First-principles data

* MoPt3Si4 in Pnma: r2SCAN plasma frequency 3.10 eV, root mean square (RMS) electron velocity on the Fermi surface 5.26 ×10⁵ m/s, ρλ 29.7 ×10⁻¹⁶ Ω m², lowest Drude plasma frequency 2.05 eV, max. plasma freq. 3.86 eV, resistivity–mean free path product along the best axis 22.9 ×10⁻¹⁶ Ω m²
* Ni3Ir2 in R-3m: r2SCAN plasma frequency 6.36 eV, root mean square (RMS) electron velocity on the Fermi surface 4.36 ×10⁵ m/s, ρλ 6.35 ×10⁻¹⁶ Ω m², lowest Drude plasma frequency 4.95 eV, max. plasma freq. 6.95 eV, resistivity–mean free path product along the best axis 5.45 ×10⁻¹⁶ Ω m²
* YCu2AlSi in I4mm, no. 107: r2SCAN plasma frequency 5.93 eV, root mean square (RMS) electron velocity on the Fermi surface 8.53 ×10⁵ m/s, ρλ 12.3 ×10⁻¹⁶ Ω m², lowest Drude plasma frequency 5.45 eV, max. plasma freq. 6.79 eV, resistivity–mean free path product along the best axis 9.65 ×10⁻¹⁶ Ω m²
* CaRh5P2 in Immm, no. 71: r2SCAN plasma frequency 3.70 eV, root mean square (RMS) electron velocity on the Fermi surface 4.15 ×10⁵ m/s, ρλ 16.6 ×10⁻¹⁶ Ω m², lowest Drude plasma frequency 2.95 eV, max. plasma freq. 4.06 eV, resistivity–mean free path product along the best axis 14.1 ×10⁻¹⁶ Ω m²
* Hf3TaC4 in Cmmm, no. 65: r2SCAN plasma frequency 5.53 eV, root mean square (RMS) electron velocity on the Fermi surface 8.93 ×10⁵ m/s, ρλ 14.6 ×10⁻¹⁶ Ω m², lowest Drude plasma frequency 5.46 eV, max. plasma freq. 5.58 eV, resistivity–mean free path product along the best axis 14.4 ×10⁻¹⁶ Ω m²
* Ti3WC4 in I4/mmm: r2SCAN plasma frequency 5.22 eV, root mean square (RMS) electron velocity on the Fermi surface 6.21 ×10⁵ m/s, ρλ 11.6 ×10⁻¹⁶ Ω m², lowest Drude plasma frequency 4.11 eV, max. plasma freq. 5.69 eV, resistivity–mean free path product along the best axis 9.92 ×10⁻¹⁶ Ω m²
* Ag3(O2)F2 in C2/m: r2SCAN plasma frequency 1.41 eV, root mean square (RMS) electron velocity on the Fermi surface 2.32 ×10⁵ m/s, ρλ 60.9 ×10⁻¹⁶ Ω m², lowest Drude plasma frequency 0.86 eV, max. plasma freq. 1.91 eV, resistivity–mean free path product along the best axis 33.4 ×10⁻¹⁶ Ω m²
* PtAgAu in C2/m, no. 12: r2SCAN plasma frequency 5.62 eV, root mean square (RMS) electron velocity on the Fermi surface 7.07 ×10⁵ m/s, ρλ 12.6 ×10⁻¹⁶ Ω m², lowest Drude plasma frequency 4.94 eV, max. plasma freq. 6.17 eV, resistivity–mean free path product along the best axis 11.4 ×10⁻¹⁶ Ω m²
* PdPtGe4 in Pnc2, no. 30: r2SCAN plasma frequency 3.73 eV, root mean square (RMS) electron velocity on the Fermi surface 6.18 ×10⁵ m/s, ρλ 23.3 ×10⁻¹⁶ Ω m², lowest Drude plasma frequency 3.06 eV, max. plasma freq. 4.19 eV, resistivity–mean free path product along the best axis 19.0 ×10⁻¹⁶ Ω m²
* Hf4CuGaC2 in P-6m2: r2SCAN plasma frequency 3.67 eV, root mean square (RMS) electron velocity on the Fermi surface 3.94 ×10⁵ m/s, ρλ 16.2 ×10⁻¹⁶ Ω m², lowest Drude plasma frequency 2.29 eV, max. plasma freq. 4.19 eV, resistivity–mean free path product along the best axis 12.6 ×10⁻¹⁶ Ω m²
* Ba2Sr2Pt3 in C2/m, no. 12: r2SCAN plasma frequency 1.85 eV, root mean square (RMS) electron velocity on the Fermi surface 3.26 ×10⁵ m/s, ρλ 54.5 ×10⁻¹⁶ Ω m², lowest Drude plasma frequency 1.56 eV, max. plasma freq. 2.20 eV, resistivity–mean free path product along the best axis 41.5 ×10⁻¹⁶ Ω m²
* Y2Mg3Ru2 in C2/m: r2SCAN plasma frequency 2.96 eV, root mean square (RMS) electron velocity on the Fermi surface 3.46 ×10⁵ m/s, ρλ 21.8 ×10⁻¹⁶ Ω m², lowest Drude plasma frequency 2.64 eV, max. plasma freq. 3.21 eV, resistivity–mean free path product along the best axis 20.3 ×10⁻¹⁶ Ω m²
* Mg5PdZn2 in I4/mcm, no. 140: r2SCAN plasma frequency 5.49 eV, root mean square (RMS) electron velocity on the Fermi surface 7.93 ×10⁵ m/s, ρλ 14.0 ×10⁻¹⁶ Ω m², lowest Drude plasma frequency 5.46 eV, max. plasma freq. 5.55 eV, resistivity–mean free path product along the best axis 13.8 ×10⁻¹⁶ Ω m²
* PtIn3Ga in C2/m: r2SCAN plasma frequency 5.36 eV, root mean square (RMS) electron velocity on the Fermi surface 8.38 ×10⁵ m/s, ρλ 15.2 ×10⁻¹⁶ Ω m², lowest Drude plasma frequency 4.85 eV, max. plasma freq. 5.93 eV, resistivity–mean free path product along the best axis 12.7 ×10⁻¹⁶ Ω m²
* Ti3Rh5 in Cmmm, no. 65: r2SCAN plasma frequency 3.56 eV, root mean square (RMS) electron velocity on the Fermi surface 3.68 ×10⁵ m/s, ρλ 15.6 ×10⁻¹⁶ Ω m², lowest Drude plasma frequency 3.32 eV, max. plasma freq. 3.88 eV, resistivity–mean free path product along the best axis 12.9 ×10⁻¹⁶ Ω m²
* Co5Pd in C2/m, no. 12: r2SCAN plasma frequency 6.57 eV, root mean square (RMS) electron velocity on the Fermi surface 4.95 ×10⁵ m/s, ρλ 7.70 ×10⁻¹⁶ Ω m², lowest Drude plasma frequency 6.35 eV, max. plasma freq. 6.78 eV, resistivity–mean free path product along the best axis 7.21 ×10⁻¹⁶ Ω m²
* Hf2GaSi in P2_1/m, no. 11: r2SCAN plasma frequency 3.94 eV, root mean square (RMS) electron velocity on the Fermi surface 5.33 ×10⁵ m/s, ρλ 17.4 ×10⁻¹⁶ Ω m², lowest Drude plasma frequency 2.93 eV, max. plasma freq. 5.16 eV, resistivity–mean free path product along the best axis 10.1 ×10⁻¹⁶ Ω m²
* LiY4S5 in I4/m, no. 87: r2SCAN plasma frequency 4.56 eV, root mean square (RMS) electron velocity on the Fermi surface 7.70 ×10⁵ m/s, ρλ 18.7 ×10⁻¹⁶ Ω m², lowest Drude plasma frequency 3.89 eV, max. plasma freq. 5.66 eV, resistivity–mean free path product along the best axis 12.3 ×10⁻¹⁶ Ω m²
* Fe6Zn2Al in C2/m, no. 12: r2SCAN plasma frequency 5.31 eV, root mean square (RMS) electron velocity on the Fermi surface 5.04 ×10⁵ m/s, ρλ 11.6 ×10⁻¹⁶ Ω m², lowest Drude plasma frequency 4.65 eV, max. plasma freq. 5.79 eV, resistivity–mean free path product along the best axis 10.7 ×10⁻¹⁶ Ω m²
* Pt4GaSb in P4/mmm: r2SCAN plasma frequency 6.79 eV, root mean square (RMS) electron velocity on the Fermi surface 10.5 ×10⁵ m/s, ρλ 11.7 ×10⁻¹⁶ Ω m², lowest Drude plasma frequency 6.08 eV, max. plasma freq. 8.02 eV, resistivity–mean free path product along the best axis 8.68 ×10⁻¹⁶ Ω m²
* Ba2Zn3Al4Si in P-4m2, no. 115: r2SCAN plasma frequency 3.66 eV, root mean square (RMS) electron velocity on the Fermi surface 6.02 ×10⁵ m/s, ρλ 24.3 ×10⁻¹⁶ Ω m², lowest Drude plasma frequency 2.46 eV, max. plasma freq. 4.13 eV, resistivity–mean free path product along the best axis 19.7 ×10⁻¹⁶ Ω m²
* Mg6ZnCrO8 in P4/mmm, no. 123: r2SCAN+U plasma frequency 1.85 eV, root mean square (RMS) electron velocity on the Fermi surface 4.58 ×10⁵ m/s, ρλ 67.9 ×10⁻¹⁶ Ω m², lowest Drude plasma frequency 0.72 eV, max. plasma freq. 2.21 eV, resistivity–mean free path product along the best axis 47.9 ×10⁻¹⁶ Ω m²
* MgRhPt3 in Cmcm, no. 63: r2SCAN plasma frequency 4.18 eV, root mean square (RMS) electron velocity on the Fermi surface 3.74 ×10⁵ m/s, ρλ 11.8 ×10⁻¹⁶ Ω m², lowest Drude plasma frequency 2.81 eV, max. plasma freq. 4.83 eV, resistivity–mean free path product along the best axis 8.92 ×10⁻¹⁶ Ω m²
* MoPd6Al in P4/mmm: r2SCAN plasma frequency 2.88 eV, root mean square (RMS) electron velocity on the Fermi surface 3.35 ×10⁵ m/s, ρλ 22.2 ×10⁻¹⁶ Ω m², lowest Drude plasma frequency 1.79 eV, max. plasma freq. 3.29 eV, resistivity–mean free path product along the best axis 17.5 ×10⁻¹⁶ Ω m²
* La3YBi2 in P-4m2, no. 115: r2SCAN+rVV10 plasma frequency 2.33 eV, root mean square (RMS) electron velocity on the Fermi surface 3.09 ×10⁵ m/s, ρλ 31.3 ×10⁻¹⁶ Ω m², lowest Drude plasma frequency 1.56 eV, max. plasma freq. 2.63 eV, resistivity–mean free path product along the best axis 25.0 ×10⁻¹⁶ Ω m²
* Sc2Sn in Pnma, no. 62: r2SCAN plasma frequency 1.81 eV, root mean square (RMS) electron velocity on the Fermi surface 2.00 ×10⁵ m/s, ρλ 33.0 ×10⁻¹⁶ Ω m², lowest Drude plasma frequency 1.22 eV, max. plasma freq. 2.14 eV, resistivity–mean free path product along the best axis 24.6 ×10⁻¹⁶ Ω m²
* Y2Fe5Ni3B2 in P6mm, no. 183: r2SCAN plasma frequency 2.02 eV, root mean square (RMS) electron velocity on the Fermi surface 2.25 ×10⁵ m/s, ρλ 30.5 ×10⁻¹⁶ Ω m², lowest Drude plasma frequency 1.04 eV, max. plasma freq. 2.36 eV, resistivity–mean free path product along the best axis 23.7 ×10⁻¹⁶ Ω m²
* LaCu3 in Pnma: r2SCAN plasma frequency 2.36 eV, root mean square (RMS) electron velocity on the Fermi surface 2.76 ×10⁵ m/s, ρλ 27.3 ×10⁻¹⁶ Ω m², lowest Drude plasma frequency 2.24 eV, max. plasma freq. 2.55 eV, resistivity–mean free path product along the best axis 23.9 ×10⁻¹⁶ Ω m²
* La8Ir5Ag in I-4, no. 82: r2SCAN plasma frequency 1.54 eV, root mean square (RMS) electron velocity on the Fermi surface 3.32 ×10⁵ m/s, ρλ 75.8 ×10⁻¹⁶ Ω m², lowest Drude plasma frequency 1.37 eV, max. plasma freq. 1.61 eV, resistivity–mean free path product along the best axis 71.7 ×10⁻¹⁶ Ω m²
* Ni2AlSi3 in C222_1, no. 20: r2SCAN plasma frequency 4.78 eV, root mean square (RMS) electron velocity on the Fermi surface 8.48 ×10⁵ m/s, ρλ 19.1 ×10⁻¹⁶ Ω m², lowest Drude plasma frequency 3.31 eV, max. plasma freq. 5.50 eV, resistivity–mean free path product along the best axis 15.1 ×10⁻¹⁶ Ω m²
* Ca2Ag3GaSn4 in P-4m2: r2SCAN plasma frequency 4.55 eV, root mean square (RMS) electron velocity on the Fermi surface 9.17 ×10⁵ m/s, ρλ 22.8 ×10⁻¹⁶ Ω m², lowest Drude plasma frequency 1.52 eV, max. plasma freq. 5.47 eV, resistivity–mean free path product along the best axis 16.0 ×10⁻¹⁶ Ω m²
* Nb3S5 in P1, no. 1: r2SCAN plasma frequency 0.48 eV, root mean square (RMS) electron velocity on the Fermi surface 1.90 ×10⁵ m/s, ρλ 441 ×10⁻¹⁶ Ω m², lowest Drude plasma frequency 0.42 eV, max. plasma freq. 0.53 eV, resistivity–mean free path product along the best axis 361 ×10⁻¹⁶ Ω m²